Simulation summary

Ba2TiNbO6 [P4/mmm], +1% biaxial strain in the (001) plane
functional: DFT-PBE
out-of-plane strain normal to (001): -0.625 %